Simulation summary

Task: estimate the r²SCAN+rVV10 result for a single Co adatom on one layer of pseudomorphic Al on Ru(0001) (remark: functionals disagree on its spin; the added element's arrangement is assumed).
Answer: distance to the nearest Al atom (at its lowest site) 2.34 Å, height above the clean surface's outermost atom (at its lowest site) 1.68 Å and magnitude of its Hirshfeld spin moment (at its lowest site) 1.60 μB